Computed values

1. a-InGaZnO (In:Ga:Zn = 1:2:1), Ga atom (bonded to 5 O; 2.75 Å from the defect) at an O vacancy (charge +2; the missing O was bonded to 1 Ga and 3 Zn; nearest metals Zn at 2.2 Å, Zn at 2.4 Å, Ga at 2.7 Å, Zn at 2.9 Å and In at 3.5 Å): r²SCAN (remark: such values missed their lab check; a learned potential made the glass; the sign means little, as η is near 1) ⁷¹Ga quadrupole coupling constant (C_Q) 16.3 MHz, EFG asymmetry parameter η 0.93